Calculated properties

the gas-phase protolysis Sn(CH3O)(CH3)3 + CH3OH → Sn(CH3O)2(CH3)2 + CH4; ωB97X-D3(BJ); entropy of reaction at 298 K and 1 bar -25.7 J/(mol K); zero-point energy correction to the reaction enthalpy -2.3 kJ/mol
gas-phase ligand exchange Pt(MeCp)(CH3)3 + BH3 → PtH(MeCp)(CH3)2 + BH2CH3; ωB97X-D3(BJ); entropy of reaction at 298 K and 1 bar 28.8 J/(mol K)
oxidative addition Pt(CH₃)₂(CO)(g) + SiH₂Cl₂(g) → PtH(SiHCl₂)(CH₃)₂(CO)(g); ωB97X-D3(BJ) (remark: the bond is only partly broken in the product); entropy of reaction at 298 K and 1 bar -176.0 J/(mol K); zero-point energy correction to the reaction enthalpy 6.4 kJ/mol
NbI₅ + Si₂H₆ → Nb(SiH₃)I₄ + SiH₃I (silylation, gas phase); ωB97X-D3(BJ); entropy of reaction at 298 K and 1 bar 5.3 J/(mol K)
MoBr₄ + SiH₂Cl₂ → Mo(SiHCl₂)Br₃ + HBr (silylation, gas phase); ωB97X-D3(BJ); entropy of reaction at 298 K and 1 bar -6.0 J/(mol K); zero-point energy correction to the reaction enthalpy -6.0 kJ/mol
gas-phase ligand exchange between Si(CH₃)₄ and SiH₃N(CH₃)₂ to give Si(CH₃)₃(N(CH₃)₂) and SiH₃CH₃; ωB97X-D3(BJ); entropy of reaction at 298 K and 1 bar 4.8 J/(mol K); zero-point energy correction to the reaction enthalpy -0.8 kJ/mol
gas-phase ligand exchange Hf(N(CH3)2)3Cp + AlCl3 → Hf(N(CH3)2)2CpCl + Al(N(CH3)2)Cl2; ωB97X-D3(BJ); entropy of reaction at 298 K and 1 bar 3.3 J/(mol K); zero-point energy correction to the reaction enthalpy 4.7 kJ/mol
the gas-phase protolysis Al(CH3)2(OH) + H2O → Al(CH3)(OH)2 + CH4; ωB97X-D3(BJ); entropy of reaction at 298 K and 1 bar -18.7 J/(mol K); zero-point energy correction to the reaction enthalpy 4.9 kJ/mol
gas-phase protolysis MnCp2 + CH3SH → Mn(CH3S)Cp + CpH; ωB97X-D3(BJ) (remark: a ground state's spin is unsure); entropy of reaction at 298 K and 1 bar 23.0 J/(mol K); zero-point energy correction to the reaction enthalpy 7.1 kJ/mol
the gas-phase ligand exchange ScBr3 + Ga(CH3)3 → Sc(CH3)Br2 + Ga(CH3)2Br; ωB97X-D3(BJ); entropy of reaction at 298 K and 1 bar 25.0 J/(mol K); zero-point energy correction to the reaction enthalpy -3.5 kJ/mol
gas-phase proton-transfer reaction WHCl₅ + H₂ → WH₂Cl₄ + HCl; ωB97X-D3(BJ); entropy of reaction at 298 K and 1 bar 24.8 J/(mol K); zero-point energy correction to the reaction enthalpy 7.9 kJ/mol
gas-phase proton-transfer reaction Sc(CH₃O)₂Cl + CH₃OH → Sc(CH₃O)₃ + HCl; ωB97X-D3(BJ); entropy of reaction at 298 K and 1 bar -10.6 J/(mol K); zero-point energy correction to the reaction enthalpy -12.8 kJ/mol